CIn2OZr4 (P-3m1, #164) | PET-OMat-S (machine-learned potential) | volume: 18 Å³ per atom
AsInO2 (R-3m, #166), same cell size and shape as InScO2 | SevenNet-l3i5 (machine-learned potential) (remark: without LO-TO splitting) | highest zone-center phonon: 537 cm⁻¹